Simulation summary

compound	symmetry	method	electronic density of states near the Fermi level (within about 0.4 eV) [states/eV per atom]
Hf2WSi3C6	P3m1, #156	TASK	0.162